a mean-field microkinetic model on r2SCAN+rVV10//rev-vdW-DF2 (worse than guessing on published processes) gives thermal ALD of Ir on Ir(100) from Ir(MeCp)(cod), then H2O (doses: 10 Pa for 2 s then 100 Pa for 10 s, with 5 s purges, cod: 1,5-cyclooctadiene) (remark: this model missed its lab check; the model has no sink for the precursor's carbon, so any that stays limits growth) a lower bound of the atomic layer deposition temperature window, scanned over 50–400 °C of 300 °C. a mean-field microkinetic model on optB88-vdW//rev-vdW-DF2 (worse than guessing on published processes) gives thermal atomic layer deposition of rhodium on Rh(211) with (EtCp)Rh(CHD) followed by O3 and then H2 (doses: 10 Pa for 2 s then 100 Pa for 10 s then 100 Pa for 10 s, with 5 s purges, chd: 1,3-cyclohexadiene) (remark: this model missed its lab check; every site acts as a step edge in the model; the precursor already loosens a ligand as it lands; the model has no sink for the precursor's carbon, so any that stays limits growth; saturation is unsure, as dense layers rebuild the surface; near this end, the cycles swing, perhaps falsely, and their mean is taken) a lower bound of the atomic layer deposition temperature window, scanned over 50–400 °C of 175 °C.